Q: What does HSE06 hybrid DFT give for monoclinic In₂Se₃ in No. 8 (carriers: both)?
A: The least vertical distance from the holes' band to the next, near its edge, in HSE06 is 0.04 eV, the contrast between the electrons' and the holes' directions in HSE06 is 35.6 and the mean mass of the heavier carrier in HSE06 is 1.09 mₑ.